crystal & symmetry & case & theory & result \\
\hline
CsLiMgS$_{2}$ & I-4m2 & (100) surface plane, 8.3 Å film & r2SCAN+D4 & calculated VBM–CBM gap 3.61 eV \\
Sr$_{2}$MgS$_{3}$ & P-3m1 & (10-10) surface plane, 3.5 Å film & r2SCAN & CBM depth below vacuum 2.52 eV \\